At the harmonic transition-state theory on r2SCAN+rVV10//rev-vdW-DF2 level, the reaction Co(CH3C(O)CHC(CH2)O)(acac)* → Co(acac)* + CH3C(O)CHC(CH2)O* on Al/Co-terminated CoAl(110) (acac: acetylacetonate) (remark: the same calculation in rev-vdW-DF2 missed its lab check on barriers; the energy of spin polarization is rev-vdW-DF2's; the program warned about an electronic state; may be too high, as its change with spin is borrowed; the barrier may be far too high, as the path may not begin at the reactant's lowest pose; DFT didn't follow the whole path; the slab's lower magnetic state isn't used) shows a lg(k_rev/s⁻¹) at 300 °C, site-normalised, unit coverages of 2.9. At the harmonic transition-state theory on RPBE//rev-vdW-DF2 level, the reaction Mo((CH3)3CN)2(N(CH3)2)2* → Mo((CH3)3CN)2(N(CH3)2)* + N(CH3)2* on Si-terminated Mo3Si(110) (remark: the barrier may be far too high, as the path may not begin at the reactant's lowest pose) shows a lg(k_rev/s⁻¹) at 300 °C, site-normalised, unit coverages of -2.8 and a log10 of the reaction probability per incident gas molecule at 300 °C of -18.9. According to harmonic transition-state theory on r2SCAN+rVV10//rev-vdW-DF2, the reaction SiH3SiHSiH3* → SiH3SiH* + SiH3* on Si/Ti-terminated C54-TiSi2(131) (axes a < b < c) (remark: the same calculation in rev-vdW-DF2 missed its lab check on barriers; an adsorbate has partly split; the saddle has no imaginary mode on a rigid slab; the barrier may be too low, as DFT didn't follow the whole path) has a lg(k_rev/s⁻¹) at 300 °C, site-normalised, unit coverages of 4.4. According to harmonic transition-state theory on rev-vdW-DF2, SiH4* → SiH3* + H* on acac-precovered Rh(111) (1.9 acac/nm²) (1.57 nm² cell, acac: acetylacetonate) (remark: this method missed its lab check on clean surfaces' barriers; an adsorbed state may be short-lived; the saddle is mainly another motion than the bond's breaking) has a lg(k_rev/s⁻¹) at 300 °C, site-normalised, unit coverages of -5.2. According to harmonic transition-state theory on RPBE//rev-vdW-DF2, cleavage of iodine from surface-bound WOI2, with WOI and I both staying adsorbed, on tetragonal WSi2(112) terminated by silicon (remark: no saddle, as the path falls straight to the products) has a lg(k_rev/s⁻¹) at 300 °C, site-normalised, unit coverages of 4.3. According to harmonic transition-state theory on RPBE//rev-vdW-DF2, the reaction Ru(C2H5)Cp(CO)2* → Ru(C2H5)Cp(CO)* + CO* on Ru(10-11) (remark: a bond is so stretched that an adsorbate may be little more than its pieces; the saddle is mainly another motion than the bond's breaking) has a lg(k_rev/s⁻¹) at 300 °C, site-normalised, unit coverages of -3.5. According to harmonic transition-state theory on RPBE//rev-vdW-DF2, the ALD surface step Si2H6* + F* → SiH3SiH2* + HF* on Mo(110) with 10.7 nm⁻² of preadsorbed F (1.12 nm² cell) (remark: an adsorbed state may be short-lived; the layer rearranges into a higher form than its reference, and a lower one may exist; the layer has a lower arrangement that the search missed) has a lg(k_rev/s⁻¹) at 300 °C, site-normalised, unit coverages of -5.0. According to harmonic transition-state theory on RPBE//rev-vdW-DF2, the dissociation step Mo(HBr)(NH)(ad) → Mo(NH)(ad) + HBr(ad) on β-Mo2N(001) with mixed Mo/N termination (remark: the program warned about an electronic state) has a lg(k_rev/s⁻¹) at 300 °C, site-normalised, unit coverages of 9.9.